Task: estimate the PBEsol on HSE06 geometries result for a Co_Si center in zinc-blende silicon carbide (3C polytype, charge 0, spin 1/2, about Cs symmetry, nucleus: Si with 4 C at 1.86 to 1.89 Å, 3.13 Å from the atom with the most spin) (remark: another electronic state than HSE06's).
Answer: net spin on the atom (in its Voronoi cell) 0.018 electrons

Task: estimate the DD-PBE0 on HSE06 geometries result for a Ba_Hf center in monoclinic hafnia (space group P21/c, monoclinic) (charge -1, spin 1/2, about C1 symmetry, nucleus: Hf with 7 O at 2.00 to 2.75 Å, 2.75 Å from the atom with the most spin) (remark: this charge is never the stable one).
Answer: net spin on the atom (in its Voronoi cell) -0.010 electrons

Task: estimate the DD-PBE0 on HSE06 geometries result for a Zn_La center in A-type lanthana (charge -2, spin 1/2, about Cs symmetry, nucleus: La with 7 O at 2.38 to 2.74 Å, 5.51 Å from the atom with the most spin, mean of 2 alike) (remark: this charge is never the stable one).
Answer: net spin on the atom (in its Voronoi cell) 0.004 electrons

Task: estimate the PBEsol on HSE06 geometries result for C on O's site next to Sc on Hf's site in HfZrO4 (space group Pc) (polar orthorhombic phase, Hf and Zr in alternate (001) planes, charge +2, spin 1/2, on the O site with 1 Hf and 2 Zr at a mean 2.11 Å, about C1 symmetry, nucleus: Sc with 6 O at 2.04 to 2.17 Å and 1 C at 2.26 Å, part of the defect, 2.26 Å from the atom with the most spin).
Answer: net spin on the atom (in its Voronoi cell) 0.088 electrons

Task: estimate the r²SCAN on HSE06 geometries result for the F_i-F_O associate in baddeleyite (zirconium dioxide) (charge -1, spin 1/2, on the O site with 3 Zr at a mean 2.09 Å, about C1 symmetry, nucleus: Zr with 7 O at 2.07 to 2.32 Å, 3.37 Å from the atom with the most spin).
Answer: net spin on the atom (in its Voronoi cell) 0.087 electrons

Q: What does DD-PBE0 on HSE06 geometries give for a Cr_Sn center in tetragonal rutile tin dioxide (charge 0, spin 1, about D2h symmetry, nucleus: Cr with 6 O at 1.93 to 1.96 Å, part of the defect and with the most spin)?
A: The net spin on the atom (in its Voronoi cell) is 2.042 electrons.

Q: What does PBEsol on HSE06 geometries give for a vanadium interstitial paired with gold at a substitutional site in silicon (charge +1, spin 1/2, about C2v symmetry, nucleus: Si with 4 Si at 2.36 to 2.37 Å, 4.73 Å from the atom with the most spin, mean of 2 alike) (remark: the ground state is unsure; may be spin-contaminated)?
A: The net spin on the atom (in its Voronoi cell) is -0.021 electrons.

Task: estimate the r²SCAN on HSE06 geometries result for the O_As-Ga_As associate in gallium arsenide (charge 0, spin 1/2, about C1 symmetry, nucleus: Ga with 3 As at 2.46 to 2.50 Å and 1 Ga at 2.49 Å, 2.49 Å from the atom with the most spin).
Answer: net spin on the atom (in its Voronoi cell) 0.081 electrons

Task: estimate the HSE06 result for an Au_Ga center in gallium phosphide (charge -1, spin 1/2, about Cs symmetry, nucleus: P with 3 Ga at 2.33 to 2.35 Å and 1 Au at 2.42 Å, with the most spin).
Answer: net spin on the atom (in its Voronoi cell) 0.287 electrons, net s spin on the atom (in its PAW sphere) 0.016 electrons, net p spin on the atom (in its PAW sphere) 0.160 electrons and net d spin on the atom (in its PAW sphere) -0.001 electrons

Q: What does PBEsol on HSE06 geometries give for a Cd_Si center in quartz (silica) (space group P3221, trigonal) (charge -1, spin 1/2, about C1 symmetry, nucleus: Cd with 4 O at 2.03 to 2.40 Å, part of the defect, 2.4 Å from the atom with the most spin)?
A: The net spin on the atom (in its Voronoi cell) is 0.008 electrons.

Q: What does HSE06 give for the Y_Al-O_N associate in aluminum nitride (charge 0, spin 1/2, about C1 symmetry, nucleus: Al with 4 N at 1.86 to 1.90 Å, 3.09 Å from the atom with the most spin) (remark: this charge is never the stable one)?
A: The net spin on the atom (in its Voronoi cell) is 0.014 electrons, the net s spin on the atom (in its PAW sphere) is 0.004 electrons, the net p spin on the atom (in its PAW sphere) is 0.004 electrons and the net d spin on the atom (in its PAW sphere) is 0.001 electrons.